Pd2NiS2 in No. 72
functional: r2SCAN
reflectance (450 nm): 58 %
reflectance (550 nm): 55 %
reflectance (633 nm): 58 %
reflectance (650 nm): 59 %

ZnIr8Y3 in No. 160
functional: r2SCAN
reflectance (450 nm): 65 %
reflectance (550 nm): 70 %
reflectance (633 nm): 70 %
reflectance (650 nm): 69 %

CeOsP2 in R-3m
functional: r2SCAN
electron density of states mass: 1.7 m_e
effective density of conduction states at 300 K: 5.3e+19 per cm³
distance to the next conduction band: 0.16 eV
hole mass: 0.80 m_e
hole density of states mass: 2.8 m_e
effective density of valence states at 300 K: 1.2e+20 per cm³

Y6AsS5 in No. 12
functional: r2SCAN
interband ε2 (0.5 eV): 15
interband ε2 (0.75 eV): 4.0
interband ε2 (1 eV): 1.9
interband ε2 (1.25 eV): 1.3
interband ε2 (1.5 eV): 1.1
interband ε2 (2 eV): 0.95